Task: estimate the PBEsol on r2SCAN geometries result for the recoil ejection of Cl from the surface of Cl-modified Si(100) (6.8 Cl atoms/nm² added to the clean p(2×2) buckled-dimer surface) (1.18 nm² slab at 0 K, outermost Cl launched along the outward normal, 1 bond to substrate Si) (remark: the same calculation in r2SCAN missed its lab check on differences between elements' cohesive energies).
Answer: vertical dissociation energy for removing a neutral chlorine atom at fixed geometry 4.33 eV

Task: estimate the r2SCAN+rVV10 on r2SCAN geometries result for the recoil ejection of SiCl from the surface of Cl:Si$_{0.5}$Ge$_{0.5}$(100)-2×1 with one terminal Cl on each of the two atoms of every dimer (kick along the outward normal to the group SiCl as a whole, which has 1 Si-Si and 2 Si-Ge bonds to the surface and whose Si lies 2.05 Å below the highest atom, 1.22 nm² cell at 0 K) (remark: not checked against measurements).
Answer: neutral SiCl removal energy at frozen geometry 6.05 eV

Q: What does HSE06 on r2SCAN geometries give for the recoil ejection of F from the surface of amorphous HfO2 with 6.7 OH per nm², then modified (OH replaced by F: 0.8 per nm²) (1.19 nm² slab at 0 K, outermost F launched along the outward normal, 1 bond to substrate Hf) (remark: not checked against measurements; a learned potential made the glass)?
A: The vertical dissociation energy for removing a neutral fluorine atom at fixed geometry is 7.21 eV.

Q: What does RPBE on r2SCAN geometries give for the recoil ejection of F from the surface of fluorinated α-Al2O3(1-102), with 8.2 terminal F and 8.2 bridging F per nm² (kick along the outward normal to the F atom, which has 1 F-Al bond to the surface and lies 0.01 Å below the highest atom, 1.22 nm² cell at 0 K) (remark: not checked against measurements)?
A: The vertical dissociation energy for removing a neutral fluorine atom at fixed geometry is 6.60 eV.

Task: estimate the PBEsol on r2SCAN geometries result for the recoil ejection of CuF from the surface of initially clean Cu(111) with 1.5 F atoms added per nm² (kick along the outward normal to the group CuF as a whole with ligands that it shared with its neighbours, which has 9 Cu-Cu and 2 F-Cu bonds to the surface and whose Cu lies 1.40 Å below the highest atom, 0.66 nm² cell at 0 K) (remark: the same calculation in r2SCAN missed its lab check on differences between elements' cohesive energies).
Answer: neutral CuF removal energy at frozen geometry 5.30 eV

Task: estimate the PBEsol on r2SCAN geometries result for the recoil ejection of F from the surface of initially bare TiN(100), then modified (N replaced by 3 F: 2.8 per nm²) (kick along the outward normal to the F atom, which has 2 F-Ti bonds to the surface and is outermost, 0.71 nm² cell at 0 K) (remark: not checked against measurements).
Answer: vertical dissociation energy for removing a neutral fluorine atom at fixed geometry 7.06 eV

Q: What does RPBE on r2SCAN geometries give for the recoil ejection of MoO6S from the surface of monolayer of MoS2, then modified (added O: 5.7 per nm²) (center-of-mass impulse on MoO$_{6}$S along the outward normal, with its Mo atom 2.66 Å below the highest atom and 1 Mo-O bond to the substrate, cell area 1.40 nm², T = 0 K) (remark: not checked against measurements)?
A: The neutral MoO$_{6}$S removal energy at frozen geometry is 1.72 eV.

Q: What does RPBE on r2SCAN geometries give for the recoil ejection of O from the surface of α-quartz SiO2(0001) with 9.7 F per nm² (primary knock-on atom O, 1.87 Å deeper than the outermost atom, 2 O–Si bonds to the slab, directed along the normal toward vacuum, 1.44 nm² cell, 0 K) (remark: not checked against measurements)?
A: The vertical dissociation energy for removing a neutral oxygen atom at fixed geometry is 8.73 eV.

Q: What does PBEsol on r2SCAN geometries give for the recoil ejection of NH from the surface of restructured a-Si$_{3}$N$_{4}$ with NH$_{2}$ and NH (outward momentum normal to the surface imparted to the entire NH moiety, attached via 2 N–Si bonds with its N lying 2.12 Å beneath the topmost atom, 1.16 nm² simulation cell, 0 K) (remark: not checked against measurements; a learned potential made the glass)?
A: The neutral NH removal energy at frozen geometry is 7.64 eV.

Task: estimate the r2SCAN+rVV10 on r2SCAN geometries result for the recoil ejection of OH from the surface of amorphous Si2N2O with 1.7 NH2, 3.4 OH and 3.4 NH per nm² (center-of-mass impulse on OH along the outward normal, with its O atom 1.02 Å below the highest atom and 1 O-Si bond to the substrate, cell area 1.18 nm², T = 0 K) (remark: not checked against measurements; a learned potential made the glass).
Answer: neutral OH removal energy at frozen geometry 6.08 eV